Simulation summary

* BaAl2O4 (P6322), Br substituting for O (5-fold site), 4.17% Br: HISS calculated largest gap near EF 3.667 eV, calculated energy gap between occupied and unoccupied states 1.944 eV, total spin moment per cell 1 μ_B, maximum site-projected spin moment 0.029 μ_B; vs experimental value: undoped BaAl2O4 (P63): band gap 5.8 eV (approximate)
* Hf2WGa2 (P4/mbm): GGA-PBEsol density of states within about 0.4 eV of the Fermi energy 0.566 states/eV per atom
* ordered Sn0.75Ge0.25S0.75Se1.25 (Pm), Br substituting for Se (Br_Se) (site 1 of 5), 1-in-10 replacement: HSE06+D3(BJ) calculated largest gap near EF 0.992 eV, calculated energy gap between occupied and unoccupied states 0.000 eV
* Cd2HgSeTe2 (P3m1): GGA-PBEsol formation energy from the elements -0.33 eV atom⁻¹
* Nb6CuAsP (P-6): MS-PBEl formation energy from the elements -0.40 eV atom⁻¹
* MoReS3Te (Pmn21), isolated sheet, 4 monolayers: rVV10 cleaving energy 0.54 J m⁻²
* Ti2SbTe2 (R-3m), isolated sheet, 2 monolayers: r2SCAN+D3(BJ) vacuum work function 4.82 eV
* Pb4SnSe2Te3 (Cm): r²SCAN length of lattice vector a 15.11 angstrom, unit cell dimension b 4.499 angstrom, lattice constant c 11.02 angstrom